platinum pernitride (Pa-3), Te incorporated on the Pt sublattice, 1 out of 8
functional: PET-OMat-S (machine-learned potential)
substitution energy: 3.17 eV

B3P2As (Pmm2), Be incorporated on the B sublattice (site 2 of 4), 1 out of 12
functional: DFT-r2SCAN
substitution energy: 1.10 eV

SnPtSe4 (C2/m), S incorporated on the Se sublattice (next to 2 Pt and 1 Sn), 1 out of 24
functional: PET-OMAD-S+D3(BJ) (machine-learned potential)
substitution energy: -0.21 eV

indium (I4/mmm), substitutional Ga dopant, 1 out of 32
functional: optPBE-vdW
substitution energy: 0.12 eV

D024 TiPd3 (P63/mmc), Pb substituting for Ti (site 2 of 2), 1 in 12
functional: r2SCAN+SOC
remark: doubtful: it includes the strain energy of another functional's geometry
substitution energy: 1.59 eV

CrTi2NbN4 (P2/m), Hf substituting for Nb, 1 in 4
functional: DFT-HSE06
remark: doubtful: it includes the strain energy of another functional's geometry
substitution energy: -1.83 eV

L12 TiIr3 (Pm-3m), Zr substituting for Ti, 1 in 8
functional: SevenNet-0 (machine-learned potential)
substitution energy: 0.24 eV

Cu2CdGeSTe3 (Cm), P incorporated on the Te sublattice (site 1 of 2), 1 out of 12
functional: DFT-PBEsol
substitution energy: 0.51 eV